First-principles data

At the r²SCAN level, GdSeF (P4/nmm, tetragonal) shows an electron effective mass of 0.49 electron masses.
At the r²SCAN level, TlBiF4 (P2_1/m, monoclinic) shows an energy above hull of 0.0 meV/atom, a cohesive energy of 3.70 eV/atom, a density of 8.29 g/cm³ and a formation energy with spin-orbit coupling of -2.257 eV/atom.
At the r²SCAN level, Ta2Mo3 (R-3m, rhombohedral) shows a mean Bader charge (Ta) of 0.55 e and a mean Bader charge (Mo) of -0.37 e.
At the r²SCAN level, CoIr5Al6 (Cmmm, orthorhombic) shows a mean Bader basin volume (Co) of 14.9 Å³, a mean Bader basin volume (Ir) of 23.5 Å³ and a mean Bader basin volume (Al) of 4.3 Å³.
At the HSE level, K2CuBr2Cl2 (Cmmm, orthorhombic) shows a sizes of the largest moments within atomic spheres (Cu) of 0.58 μB.
At the r²SCAN+rVV10 level, CuC10N2H8I2Cl2 (P-1, triclinic) shows a field gradient Vzz (N) of -5.36 ×10²¹ V/m², a field gradient's asymmetry (N) of 0.11, a quadrupole coupling size (N) of 2.65 MHz, a highest NQR line (N) of 2.06 MHz, a field gradient Vzz (Cu) of -6.83 ×10²¹ V/m² and a field gradient's asymmetry (Cu) of 0.01.
At the r²SCAN+rVV10 level, LaMnInSe3 (Cmcm) shows a nearest neighbours (Mn–Se) of 2.49 Å, a nearest neighbours (La–Se) of 3.00 Å and a nearest neighbours (In–Se) of 3.36 Å.
According to r²SCAN, Nb2Co4Zn3 (C2/m, monoclinic) has an electrons per atom (filled shells, Nb 4d) of 4.7, a band centre from the Fermi level (filled shells, Nb 4d) of -3.03 eV, an electrons per atom (filled shells, Co 3d) of 7.8, a band centre from the Fermi level (filled shells, Co 3d) of -2.75 eV, an electrons per atom (filled shells, Zn 3d) of 9.9 and a band centre from the Fermi level (filled shells, Zn 3d) of -7.66 eV.